Calculated properties

[MACE-MPA-0 (machine-learned potential)] hexagonal CoCu3 [P-6m2], (11-20) surface, 5.0 Å thick film: surface energy per unit area = 1.7 J/m2
[DFT-r2SCAN] tetragonal CaZn2AlSi [I-4m2], (100) surface, 10.0 Å thick film: surface energy per unit area = 1.0 J/m2
[DFT-HSE06] RbKMnF6 [F-43m], (110) surface, 8.8 Å film: surface energy per unit area = 0.2 J/m2
[DFT-HSE06] RhPdAs [P-62m], (10-10) surface, 11.1 Å film (remark: doubtful: it includes the strain energy of another functional's geometry): surface energy per unit area = 1.5 J/m2
[PET-OMAD-S (machine-learned potential)] TiTaWAl [P4mm], (110) surface, 9.2 Å film: surface energy per unit area = 2.4 J/m2
[rev-vdW-DF2] tetragonal Ca4ZrPd5 [P4/mmm], (110) surface, 9.7 Å thick film (remark: doubtful: it includes the strain energy of another functional's geometry): surface energy per unit area = 1.0 J/m2
[SCAN+rVV10] cubic W3Cr [Fm-3m], (110) surface, 4.4 Å thick film (remark: doubtful: it includes the strain energy of another functional's geometry): surface energy per unit area = 3.5 J/m2
[DFT-PBEsol] cubic ScAgZnAl [F-43m], (110) surface, 6.8 Å thick film: surface energy per unit area = 1.3 J/m2
[DFT-PBEsol] Co8Sn [I4/mmm], (100) surface, 11.3 Å film: surface energy per unit area = 2.8 J/m2
[r2SCAN+rVV10] tetragonal CrPd4 [I4/m], (001) surface, 3.9 Å thick film (remark: not the ground state; doubtful: it includes the strain energy of another functional's geometry): surface energy per unit area = 2.0 J/m2
[r2SCAN+rVV10] Ge3O4 [Pbam], (010) surface, 8.4 Å film: surface energy per unit area = 0.6 J/m2
[r2SCAN+SOC] hexagonal Au2Ga2Sn [P63/mmc], (0001) surface, 12.8 Å thick film: surface energy per unit area = 0.9 J/m2
[r2SCAN+D3(BJ)-ATM] orthorhombic NbPdSi [Pnma], (010) surface, 5.6 Å thick film: surface energy per unit area = 2.7 J/m2
[EAM (force field)] tetragonal PtPd5Ag4 [P4/mmm], (110) surface, 5.9 Å thick film: surface energy per unit area = 1.4 J/m2
[DFT-HSE06] hexagonal Hf3PtCu2Zn3 [P-62m], (10-10) surface, 17.7 Å thick film (remark: doubtful: it includes the strain energy of another functional's geometry): surface energy per unit area = 2.1 J/m2
[DFT-HSE06] orthorhombic La5FeAg2 [Pbam], (010) surface, 6.1 Å thick film (remark: doubtful: it includes the strain energy of another functional's geometry): surface energy per unit area = 0.6 J/m2
[DFT-r2SCAN] HfNiAl [P-62m], (10-10) surface, 5.9 Å film: surface energy per unit area = 2.5 J/m2
[PET-OMat-S (machine-learned potential)] monoclinic BaIrCu [C2/m], (100) surface, 15.9 Å thick film: surface energy per unit area = 0.5 J/m2
[DFT-PBEsol] tetragonal Zr2Sn [P4/nmm], (100) surface, 4.1 Å thick film: surface energy per unit area = 1.8 J/m2
[DFT-r2SCAN] tetragonal Cs2AgCuBr6 [I4/mmm], (100) surface, 11.1 Å thick film: surface energy per unit area = 0.2 J/m2
[DFT-PBEsol] MgZnSe2 [Pna21], (010) surface, 8.2 Å film: surface energy per unit area = 0.4 J/m2
[HSE03] tetragonal Nb5Cr4Fe [P4/mmm], (110) surface, 4.3 Å thick film (remark: doubtful: it includes the strain energy of another functional's geometry): surface energy per unit area = 2.0 J/m2
[r2SCAN+D3(BJ)+SOC] tetragonal HfTiCu [I4mm], (110) surface, 8.6 Å thick film (remark: doubtful: it includes the strain energy of another functional's geometry): surface energy per unit area = 2.5 J/m2
[DFT-r2SCAN] VW2GeSi5 [Fmm2], (010) surface, 13.6 Å film: surface energy per unit area = 2.5 J/m2